DFT results

When a surface Si atom (bonded to 4 Si, and to O of the adsorbate; 0.2 Å above the adsorbate-free surface's top heavy atom) beside intact adsorbed acetylacetone (enol) on bare Si(111), with adatoms and rest atoms (2×2) (θ = 0.65 nm⁻²) is calculated with r²SCAN+rVV10 (remark: the real surface's full reconstruction is left out; at best metastable, as a reacted form is lower), the shortest Si–Si bond length is 2.42 Å, the longest Si–Si bond length is 2.61 Å and the Si(surface)-O(adsorbate) bond distance is 1.71 Å.